PBEsol predicts that BaIn₂SnO₆ [P4/mmm, no. 123] has a mass density of 6.786 g/cm^3, a mean nearest-neighbour distance of 2.226 Å, an a-axis length of 4.152 Å, a c of 8.257 Å and an average distance from the In site to its 6 nearest neighbors of 2.078 Å.

PBE+D3(BJ) predicts that VZr3SSe7 [P3m1] has a mass density of 5.582 g/cm^3, a mean nearest-neighbour distance of 2.617 Å, an a-axis length of 3.645 Å, a c of 23.51 Å and an average distance from the V site to its 6 nearest neighbors of 2.540 Å.

PBEsol gives ZrTiAs₂ [P6̄m2, no. 187] (ordering with P6̄m2 symmetry, 9% of pairs unlike) a mass density of 6.530 g/cm^3, a mean nearest-neighbour distance of 2.604 Å, an a-axis length of 3.699 Å and a c of 24.81 Å.

r²SCAN gives fcc Ni a mass density of 9.252 g/cm^3, a mean nearest-neighbour distance of 2.461 Å, an a-axis length of 3.480 Å and an average distance from the Ni site to its 12 nearest neighbors of 2.461 Å. In experiments on it, the density is 8.9 g/cm³ (fcc, 298 K) and a = 3.524 Å (fcc).

PBEsol predicts that WNb [Cmmm, no. 65] has a mass density of 13.98 g/cm^3, a mean nearest-neighbour distance of 2.769 Å, an a-axis length of 3.204 Å, a b lattice parameter of 4.516 Å, a c of 4.542 Å and an average distance from the W site to its 8 nearest neighbors of 2.774 Å.

PBEsol predicts that Na3AgO [Pm-3m] (-2.4% biaxial strain in the (001) plane) has a mass density of 3.402 g/cm^3, a mean nearest-neighbour distance of 2.450 Å, a min. O–1NN distance of 2.246 Å, a longest O bond length in the first coordination shell of 2.332 Å and a lattice strain Δd/d_0 of the (001) planes of 1.327 %.

PBEsol predicts that CdAl₂O₄ [Imma, no. 74] has a mass density of 5.147 g/cm^3, a mean nearest-neighbour distance of 1.889 Å, an a-axis length of 5.791 Å, a b lattice parameter of 6.058 Å, a c of 8.475 Å and a minimum nearest-neighbour distance for Cd of 2.213 Å.

PBEsol predicts that orthorhombic PtSi [Pnma, no. 62] has a mass density of 12.39 g/cm^3, a mean nearest-neighbour distance of 2.426 Å, an a-axis length of 5.583 Å, a b lattice parameter of 3.608 Å, a c of 5.941 Å and an average distance from the Pt site to its 10 nearest neighbors of 2.669 Å. Experiment gives it a density of 12.4 g/cm³ (MnP type) and a = 5.93 Å (oP8, on the paper's own axes).